Simulation summary

compound; space group; system; method; remark; result
amorphous In2O3; -; "O atom (bonded to 4 In; 3.09 Å from the defect) at an O vacancy (charge +2; the missing O was bonded to 3 In; nearest metals In at 2.5 Å, In at 2.9 Å, In at 3.2 Å, In at 3.6 Å and In at 3.8 Å)"; HSE06 on r²SCAN geometries; "such values missed their lab check; a learned potential made the glass; includes a lasting rearrangement of the glass"; C_Q(¹⁷O) 1.88 MHz
hexagonal La2O3; P-3m1; vacancy of La, in its lowest form at each charge; hybrid DFT (HSE06); not checked against measurements; "rate of change of the formation energy with equibiaxial tensile strain in (001), charge -3, Fermi level at the top of the valence band -171 meV/%; strain sensitivity of the defect formation energy under [100] uniaxial tensile stress, signed minimum over orientations (q = -3, Fermi level at VBM) -30 meV/%; strain coefficient of the formation energy (tension positive) for uniaxial loading along [100] with free lateral relaxation, most positive over orientations, charge -3, Fermi level at EV -29 meV/%"